Simulation summary

Q: What does r²SCAN give for MoCoP (space group No. 189)?
A: The energy of formation is -0.55 eV per atom.

Q: What does PET-MAD give for LaRhP (space group No. 109) (temperature: 1200)?
A: The mean linear thermal expansion from 300 K to 1200 K in dynamics under a universal potential is 10.7 10⁻⁶/K and the largest less least expansion among the cell's axes, from 300 K to 1200 K, in dynamics under a universal potential is 1.0 10⁻⁶/K.

Q: What does a fit to the RPA's screening (on r2SCAN's bands) give for In<sub>2</sub>Se<sub>2</sub>S (space group No. 8)?
A: The inverse range of the screening is 1.23 Å⁻¹.

Task: estimate the GGA-PBE result for Ni<sub>2</sub>InSe<sub>3</sub> (space group No. 166).
Answer: density 6.09 g/cm³, energy above competing phases 71 meV/atom, cohesive energy 3.59 eV/atom and states at Fermi level 0.05 per eV per atom